Calculated properties

GGA-PBE predicts that Li16Ta2N8O (space group R-3) (+1.5% biaxial strain in the (0001) plane, other dimensions held) has a ⟨d_NN⟩ of 2.027 Å, a minimum first-shell coordination distance d_min of O of 1.952 Å and a maximum distance from O to its first-shell neighbors of 2.074 Å.
HSE predicts that In2CdF4 (space group I4/mmm) (on the lattice of In2FeF4) has a calculated lowest direct band-gap energy E_dir of 3.156 eV.
GGA-PBE predicts that HgMgO8W2 (space group P2, No. 3) has a calculated electronic band gap of 2.5 eV.
DFT-LDA gives MgCd2STe2 (space group Imm2) (+3% biaxial strain in the (100) plane, other dimensions held) a strain energy of 17.58 meV per atom and an average in-plane stress (tensile positive) of 3.063 GPa.